DFT results

Q: What does PBEsol on r²SCAN geometries give for titanium diffusion via vacancies in Au (gold) (Fm-3m) (on Au's site, paired with a vacancy of Au) (remark: not checked against measurements; sensitive to the numerical settings)?
A: The top of the highest hop in which the guest moves (above the lowest guest-vacancy pair) is 1.28 eV.